| Formula | System | Theory | Remark | Shortest bond length N-Ti [Å] | Longest bond length N-Ti [Å] | Bond length N-Zn (to the adsorbate) [Å] |
|---|---|---|---|---|---|---|
| NH-terminated TiN(111) (1 ML of NH on the sites of the next N layer) | surface N atom (bonded to 3 Ti, and to Zn of the adsorbate; level with the adsorbate-free surface's top heavy atom) beside the adsorbed product of the step N-H* + ZnEt2 → N-ZnEt* + C2H6, coverage 1.08 × 10¹⁴ cm⁻² | r2SCAN+rVV10 | an idealized termination; the product may have lower forms | 1.91 | 2.01 | 1.93 |